DFT results

At the LDA level, Au2AgSn (P4/mmm) shows a formation energy from the elements of -0.1 eV per atom.

At the GGA-PBEsol level, TiFeGa (I4mm) (on the lattice of VFeGa) shows a Debye temperature from elastic constants of 442.1 K.

At the PET-MAD-S 1.6 (machine-learned potential) level, ordered Hg0.375Zn0.625S0.75Se0.25 (P3m1) shows a V/N of 23 Å³/atom.

At the HSE level, WTa3Te8 (P-6m2) (remark: doubtful: it includes the strain energy of another functional's geometry) shows a formation energy from the elements of -0.4 eV per atom.